Calculated properties

At the r2SCAN+D4 level, Li2YBiI6 in Pm shows a density of 4.77 g/cm³.

Measurements on MgB2 (P6/mmm) find a density of 2.55 g/cm³ (AlB2 type, theoretical density) and a cohesive energy of 323.3 kcal/mol (derived from the formation enthalpy). According to r2SCAN, AlB2-type MgB2 in P6/mmm has a density of 2.66 g/cm³, an energy above competing phases of -37 meV/atom, a cohesive energy of 4.88 eV/atom and a states at Fermi level of 0.22 per eV per atom.

Experiment gives NH4IO3 (Pna21) a density of 3.42 g/cm³ (298 K). At the r2SCAN+D4 level, NH4IO3 in R3 shows a density of 3.46 g/cm³ and an energy above competing phases of 236 meV/atom.

At the PBE level, YCoAl in Cmcm shows a density of 5.56 g/cm³, an energy above competing phases of 69 meV/atom, a cohesive energy of 4.60 eV/atom and a states at Fermi level of 0.95 per eV per atom.

At the r2SCAN+rVV10 level, SrPtSc2S6 in P-1 shows a density of 3.90 g/cm³ and a cohesive energy of 5.18 eV/atom.

According to r2SCAN, KAgFeTe2 in I-4m2 has a density of 5.18 g/cm³, an energy above competing phases of 80 meV/atom and a cohesive energy of 3.03 eV/atom.

According to r2SCAN, NaCuFe2S4 in Pc has a density of 3.35 g/cm³, an energy above competing phases of 21 meV/atom and a cohesive energy of 3.97 eV/atom.

According to r2SCAN, UOs3Si2 in P6/mmm has a density of 14.77 g/cm³, an energy above competing phases of 196 meV/atom, a cohesive energy of 6.90 eV/atom and a states at Fermi level of 0.75 per eV per atom.

At the PBE level, BeB in Pm-3m (no spin) shows a density of 2.39 g/cm³, a cohesive energy of 4.29 eV/atom and a states at Fermi level of 0.18 per eV per atom.

According to r2SCAN, UHf2ZrN4 in P-6m2 has a density of 12.28 g/cm³, a cohesive energy of 7.23 eV/atom and a states at Fermi level of 0.337 per eV per atom.

According to PBE, K5SbTe in P4/mmm has a density of 2.49 g/cm³, an energy above competing phases of 27 meV/atom and a cohesive energy of 2.01 eV/atom.

At the r2SCAN+rVV10 level, Cs2Sb in I4/m shows a density of 4.06 g/cm³, an energy above competing phases of 92 meV/atom and a cohesive energy of 1.98 eV/atom.